compound  space group  theory  result
rhombohedral Al2 Cu1 Pt4 Zn1  #166  r²SCAN  Pt-5d N(EF) per eV per Pt atom 0.41; Cu-3d N(EF) per eV per Cu atom 0.11; Zn-3d N(EF) per eV per Zn atom 0.009; Al-3p N(EF) per eV per Al atom 0.37
tetragonal Rh5 Ti1 Zr4  #123  r²SCAN  Zr-4d N(EF) per eV per Zr atom 1.29; Ti-3d N(EF) per eV per Ti atom 1.24; Rh-4d N(EF) per eV per Rh atom 0.71
La2CoGa4Sn2  I4/mmm  r²SCAN  La-5d N(EF) per eV per La atom 0.44; La-4f N(EF) per eV per La atom 0.12; Co-3d N(EF) per eV per Co atom 0.81; Ga-4s N(EF) per eV per Ga atom 0.058; Ga-4p N(EF) per eV per Ga atom 0.20; Sn-5s N(EF) per eV per Sn atom 0.033
ZrOsSi  Pnma  r²SCAN  Zr-4d N(EF) per eV per Zr atom 0.17; Os-5d N(EF) per eV per Os atom 0.15; Si-3p N(EF) per eV per Si atom 0.048
orthorhombic Ca1 Fe2 In3  #63  r²SCAN  Ca-3d N(EF) per eV per Ca atom 0.21; Fe-3d N(EF) per eV per Fe atom 0.67; In-5s N(EF) per eV per In atom 0.027; In-5p N(EF) per eV per In atom 0.22
orthorhombic Al1 Fe2 Zr2  #65  r²SCAN  Zr-4d N(EF) per eV per Zr atom 0.57; Fe-3d N(EF) per eV per Fe atom 0.55; Al-3p N(EF) per eV per Al atom 0.23
monoclinic Ca2 Ge1 Rh1 Sn1  #12  r²SCAN  Ca-3d N(EF) per eV per Ca atom 0.34; Rh-4d N(EF) per eV per Rh atom 0.58; Sn-5s N(EF) per eV per Sn atom 0.041; Sn-5p N(EF) per eV per Sn atom 0.60; Ge-4s N(EF) per eV per Ge atom 0.021; Ge-4p N(EF) per eV per Ge atom 0.48
orthorhombic Ag4 Ca2 La1  #71  r²SCAN  Ca-3d N(EF) per eV per Ca atom 0.47; La-5d N(EF) per eV per La atom 1.36; La-4f N(EF) per eV per La atom 0.14; Ag-4d N(EF) per eV per Ag atom 0.032
tetragonal Al1 Au3 Ba2 Ge4  #115  r²SCAN  Ba-5d N(EF) per eV per Ba atom 0.33; Au-5d N(EF) per eV per Au atom 0.12; Al-3p N(EF) per eV per Al atom 0.13; Ge-4s N(EF) per eV per Ge atom 0.039; Ge-4p N(EF) per eV per Ge atom 0.43
orthorhombic Ge1 Mn1 Nb1  #62  r²SCAN  Nb-4d N(EF) per eV per Nb atom 0.69; Mn-3d N(EF) per eV per Mn atom 0.67; Ge-4s N(EF) per eV per Ge atom 0.008; Ge-4p N(EF) per eV per Ge atom 0.10
orthorhombic Co3 P2 Y1  #59  r²SCAN  Y-4d N(EF) per eV per Y atom 0.47; Co-3d N(EF) per eV per Co atom 0.56; P-3p N(EF) per eV per P atom 0.18
tetragonal Ba2 Ga3 Ge4 In1  #115  r²SCAN  Ba-5d N(EF) per eV per Ba atom 0.28; In-5s N(EF) per eV per In atom 0.14; In-5p N(EF) per eV per In atom 0.28; Ga-4s N(EF) per eV per Ga atom 0.083; Ga-4p N(EF) per eV per Ga atom 0.21; Ge-4s N(EF) per eV per Ge atom 0.051
orthorhombic Ir2 Pt1 V1  #40  r²SCAN  V-3d N(EF) per eV per V atom 0.89; Ir-5d N(EF) per eV per Ir atom 0.50; Pt-5d N(EF) per eV per Pt atom 0.47
tetragonal Co1 Pt3 Sc4  #139  r²SCAN  Sc-3d N(EF) per eV per Sc atom 0.48; Co-3d N(EF) per eV per Co atom 0.25; Pt-5d N(EF) per eV per Pt atom 0.21
Tl4MnI7  P21/m  r2SCAN+U+rVV10  Tl-6s N(EF) per eV per Tl atom 0.23; Tl-6p N(EF) per eV per Tl atom 0.027; Mn-3d N(EF) per eV per Mn atom 0.008; I-5p N(EF) per eV per I atom 0.29
BaCu3  R-3m  r²SCAN  Ba-5d N(EF) per eV per Ba atom 0.64; Cu-3d N(EF) per eV per Cu atom 0.10